Computed values

Calculations on ordered HfAl0.5Ga2.5 (Cmmm) with GGA-PBEsol yield a calculated energy band gap of 0.0 eV.
With r²SCAN, we obtain for the Ba2RhNi (11-20) surface (R3m) (film 8.5 angstroms in thickness) a surface energy of 0.7 J m-2.
Calculations on Sn replacing Cr in AlB2-type CrB2 (x_Sn = 12.5%) with r²SCAN yield a lattice constant a of 2.998 Å, a c of 3.199 Å, an average bond length at the dopant site (12 nearest neighbors) of 2.437 Å and a ΔV_atom/V_atom of 5.891 %.
Calculations on the Ti2NbCN2 (100) surface (I4mm) (film 6.1 angstroms in thickness) with r²SCAN yield a mean NN distance of 2.039 Å, a film thickness (nucleus to nucleus) of 4.599 Å and a minimum atomic pair distance r_min of 1.983 Å.
Calculations on H replacing O (4-fold site) in pyrochlore-type In2Si2O7 (1 of 28 replaced) with r²SCAN yield a substitution energy E_sub of 5.9 eV.
With HSE, we obtain for a neutral Rh-on-Pd antisite defect in RhPd3 (Pm-3m) (32-site supercell) a density of states N(E) averaged over approximately E_F ± 0.4 eV of 1.070 states/eV per atom.
Calculations on a neutral Ga vacancy (4-fold site) in SrRh4Ga6 (P-6m2) (33-atom cell) with r²SCAN yield a density of states N(E) averaged over approximately E_F ± 0.4 eV of 0.433 states/eV per atom.
Calculations on P replacing Se (site 2 of 2) in ZrSe2 (P63/mmc) (1 of 24 replaced) with rVV10 yield a substitution energy E_sub of 1.3 eV.
Calculations on the neutral Se self-interstitial in NaAuPbSe2 (P-1) (pure-element reservoirs, 30-atom supercell) with BLYP (remark: doubtful: it includes the strain energy of another functional's geometry) yield a formation enthalpy of 1.6 eV.
Calculations on the MgHf2C (11-20) surface (R-3m) (film 4.9 angstroms in thickness) with r²SCAN yield a density of states N(E) averaged over approximately E_F ± 0.2 eV of 1.047 states/eV per atom.
Calculations on K2HfH6 (P-62m) with GGA-PBEsol yield a heat of formation of -0.4 eV/atom.
Calculations on a neutral As-site vacancy (next to 3 Cu) in Sr2AgCuAs2 (P-6m2) (24-site supercell) with r²SCAN (remark: doubtful: the moment doesn't fit the electron count, so bands are partly filled on this k-mesh) yield a net μ_spin per cell of 0.547 Bohr magnetons and a maximum local spin moment of 0.026 Bohr magnetons.
Calculations on Zn replacing Pt in L12-ordered CrPt3 (1 of 24 replaced) with r²SCAN yield a substitution energy E_sub of -0.8 eV.
Calculations on Cl replacing S in Y4SeS2 (R-3m) (1 of 8 replaced) with HSE yield a substitution energy E_sub of 1.9 eV.
With GGA-PBEsol, we obtain for neutral interstitial N in SrPtGa (P-6m2) (pure-element reservoirs, 24-atom supercell) (remark: doubtful) a formation enthalpy of -0.4 eV.
With HSEsol+SOC, we obtain for a nanosheet of Sr2TeBr2 (R-3m) (2 ML) (remark: doubtful: the result may owe much to the strain of another method's geometry) a calculated energy band gap of 3.4 eV.
Calculations on a neutral Ba-site vacancy in BaIr2B2 (I4/mmm) (25-site supercell) with r²SCAN+rVV10 yield a density of states N(E) averaged over approximately E_F ± 0.4 eV of 0.288 states/eV per atom.
With HSEsol, we obtain for TaNb2W8 (C2/m) a calculated energy band gap of 0.0 eV.
With r²SCAN+SOC, we obtain for the W4B3 (110) surface (C2/m) (film 11.8 angstroms in thickness) a surface energy of 3.7 J m-2.
Calculations on Ru2Sn3Pb (Fmm2) with HSE yield a B_0 of 130 GPa.
Calculations on the La8AuZn2 (010) surface (C2/m) (film 7.8 angstroms in thickness) with HSE yield a density of states N(E) averaged over approximately E_F ± 0.2 eV of 0.917 states/eV per atom.
Calculations on Zr replacing Ti in Ti3Zn3N (Fd-3m) (1 of 12 replaced) with optPBE-vdW yield a substitution energy E_sub of 0.1 eV.
With HSE, we obtain for the RbLiSe (100) surface (P4/nmm) (film 16.0 angstroms in thickness) an ionization potential of 4.5 eV.
With HSE, we obtain for the (010) surface of SrRh2Ga2 (Fddd) (10.5 Å film) a work function Φ of 3.9 eV.